1. rhombohedral AlLaO<sub>3</sub>, Vac<sub>Al</sub>-N<sub>O</sub> associate, charge +2, C1 symmetry, local vibrational mode: the highest of 3 found about its light atoms: r2SCAN (remark: its lab check passed, but had no case like this) harmonic vibrational frequency 1262 cm-1, localised-mode wavenumber in the harmonic approximation for ¹⁵N rather than ¹⁴N on the defect's N site 1241 cm-1
2. non-crystalline In–Ga–Zn oxide with [In]:[Ga]:[Zn] = 3:1:2, O atom (bonded to 4 In; 2.58 Å from the defect) at interstitial H (charge +1; as a hydroxyl; nearest metals In at 2.5 Å, Ga at 2.5 Å, In at 2.6 Å, In at 2.7 Å and Zn at 2.8 Å): HSE06 on r2SCAN geometries (remark: such values missed their lab check; a learned potential made the glass) NQCC C_Q for ¹⁷O -2.38 MHz
3. aqueous cleavage of the Ge-Ge bond of Ge(OH)2-Ge on an edge of a ten-atom cage cut from germanium and capped with H, as on a (100) face (a cluster model of germanium) by OH⁻, 3 additional explicit water molecules, 1 M etchant, associative mechanism: LC-ωPBE-D3(BJ)/SMD//B3LYP-D4 (remark: this method missed its lab check) Gibbs free energy of the product complex relative to the separated reactants at 25 °C 21.7 kJ mol⁻¹
4. solid Sn(C10H20NO3)(OtBu) (C10H20NO3 has SMILES CC(C)([O-])CN(CC[O-])CC(C)(C)[O-]), molecular crystal, space group P21/c, 8 formula units per primitive cell: PBE0-D4//rev-vdW-DF2 (remark: the same calculation in rev-vdW-DF2 missed its lab check on differences between like compounds) electronic energy change on sublimation (no vibrational terms) 114.4 kJ mol⁻¹, estimated sublimation enthalpy ΔH<sub>sub</sub> at 298 K (static ΔE<sub>sub</sub> − 2RT) 109.4 kJ mol⁻¹, DFT-D4 dispersion term in the electronic sublimation energy 106.8 kJ mol⁻¹